compound  symmetry  method  crystal density [g cm⁻³]  signed distance to the hull of all other phases (positive above) [meV per atom]  experiment
CuVO₂  #12  r2SCAN+U  5.38  49  -
BiFeO₃ (BFO)  #9  r2SCAN+U  7.65  8  BiFeO3 (R3c): density = 8.4 g/cm³